Simulation summary

Formula & Space group & Theory & Result \\
\hline
CsBaSbSe4 & P21/m & r2SCAN+rVV10 & volume per atom 36 A^3/atom \\
monoclinic C$_{9}$H$_{10}$BF$_{3}$N$_{3}$P & P2$_{1}$, #4 & r2SCAN+rVV10 & EFG V$_{zz}$ (B) -0.71 ×10²¹ V/m²; EFG asymmetry (B) 0.07; B quadrupolar coupling magnitude 0.700 MHz; frequency of the uppermost B NQR line 0.350 MHz; EFG V$_{zz}$ (P) -13.5 ×10²¹ V/m²; EFG asymmetry (P) 0.73 \\